* yttrium scandium aluminum oxide Y₂ScAlO₆ [No. 148], (112̄0)-oriented surface, 5.5 Å film: DFT-PBEsol ionization potential 6.08 eV
* GaIn₅NP₄As [No. 146]: DFT (r2SCAN) electron effective mass 0.05 m_e
* Sc-Ag-Zn compound Sc₅Ag₄Zn [No. 123], (101)-oriented surface, 6.6 Å film: MACE-MPA-0 (machine-learned potential) surface energy 1.33 J/m2
* barium rhodium silicide BaRh₆Si₄ [No. 187]: PET-OMat-S (machine-learned potential) bulk modulus 167 GPa
* tantalum molybdenum rhenium sulfide TaMoReS₆ [No. 8]: HSE06+D3 lattice constant a 12.72 Å, lattice constant b 3.162 Å, lattice constant c 9.614 Å, density 6.670 g/cm³, mean distance to the nearest neighbour 2.382 Å, β of the conventional cell 122.4 °
* Mg-Pt-Pd compound MgPt₆Pd [No. 225], Li(Mg), 1 in 4: PET-OMat-S (machine-learned potential) substitution energy 0.61 eV
* VRhAs, (100) film, about 12 Å thick: DFT-PBEsol (remark: doubtful) computed band gap 0.00 eV
* V-Ru-Rh compound VRuRh₄ [No. 10]: hybrid DFT (HSE06) computed band gap 0.00 eV